Q: What does r2SCAN+rVV10 give for K3HoBr6 (P21/c)?
A: The formation energy is -2.07 eV per atom.